- bare a-InGaZnO4 (amorphous InGaZnO4) surface, band of the antisymmetric Zn-O stretch of O bonded to Al and two Zn (one mode per cell) at the reacting site after the step AlMe2* → AlMe* + Me* (earlier: AlMe3 monomer dissociates at its bond to Me), cell covering 1.2 square nanometres: rev-vdW-DF2 (remark: one small patch, and a learned potential made the glass; the product may have lower forms) ⟨d⟩ of the stretching bonds 1.943 Å
- As vacancy carrying 2 added F near the interface of an Al2O3 layer on As-terminated In0.5Ga0.5As(001), d = 1.1 Å into In0.5Ga0.5As, interface 1: upper As-term. In0.5Ga0.5As(001)/Al2O3: hybrid DFT (HSE06) (remark: one site in one model; not checked against measurements) passivation reaction energy relative to F2 molecules, with the Fermi level at In0.5Ga0.5As midgap (negative if exothermic) -9.33 eV, passivation reaction energy (negative if exothermic) from 2 HF, releasing H2 (Fermi level at mid-gap of In0.5Ga0.5As) -3.52 eV
- H-terminated Si(110) with an additional 1.6 H per nm², recoil ejection of SiH2 from the surface, SiH2 recoiling as a unit along the outward normal, bound to the surface by 2 Si–Si bonds, its Si initially 1.30 Å below the uppermost atom, 1.25 nm² supercell at 0 K: HSE06 on r²SCAN geometries (remark: the same calculation in r2SCAN missed its lab check on differences between elements' cohesive energies) unrelaxed removal energy of neutral SiH2 (all atoms fixed) 5.26 eV
- bare m-HfO2(001) surface, surface Hf atom (bonded to 5 O, and to O of the adsorbate; 0.8 Å below the adsorbate-free surface's top heavy atom; one of 2 alike) beside intact adsorbed O3, coverage = 0.95/nm2: r²SCAN+rVV10 (remark: the surface is metastable, as it has a lower form; at best metastable, as a reacted form is lower; a bond of the surface opens) distance from Hf to its nearest bonded O neighbour 2.02 Å, maximum Hf–O bond length 2.24 Å, bond length between surface Hf and adsorbate O 2.17 Å
- gaseous VO2F, name: fluorodioxovanadium: G0W0@ωB97X-D3(BJ)//ωB97X-D3(BJ) (remark: not checked against measurements) E_B of occupied level 1 (numbered from the HOMO, degenerate levels grouped) 12.0 eV, E_B of occupied level 2 (numbered from the HOMO, degenerate levels grouped) 13.1 eV, E_B of occupied level 3 (numbered from the HOMO, degenerate levels grouped) 13.4 eV, E_B of occupied level 4 (numbered from the HOMO, degenerate levels grouped) 13.9 eV, E_B of occupied level 5 (numbered from the HOMO, degenerate levels grouped) 14.3 eV, E_B of occupied level 6 (numbered from the HOMO, degenerate levels grouped) 14.8 eV
- tetragonal (P42/nmc) Hf0.75Zr0.25O2 with Ti on 6.25% of the cation sites, stress-free, one quasi-random Hf23Zr7Ti2O64 cell: hybrid DFT (HSE06) (remark: not checked against measurements; the tetragonal cell is distorted, and is tetragonal only on average) calculated bandgap (counting any defect levels) 5.26 eV
- corundum (Al2O3), Ga replacing Al neighboring Hf replacing Al, charge 0, spin 1/2, about C3 symmetry, nucleus: O with 3 Al at 1.85 to 2.00 Å and 1 Ga at 1.87 Å, 1.87 Å from the atom with the most spin, mean of 3 alike: r²SCAN on HSE06 geometries (remark: this charge is never the stable one; in a test radical the isotropic part was over 25% off the all-electron value) Fermi contact hyperfine coupling a_iso of ¹⁷O -36.4 MHz, ¹⁷O dipolar hyperfine coupling T (A∥ = a_iso + 2T) -4.72 MHz
- (10-10) face of β-Si3N4 (4.5 NH2 + 4.5 NH per nm²) after adsorption of 6.0 HF per nm², simulation cell with a 1.32 nm² cross-section parallel to the surface: HSE06//r²SCAN+rVV10 vacuum potential energy step change from the unmodified surface, relative to the deep-slab potential 0.05 eV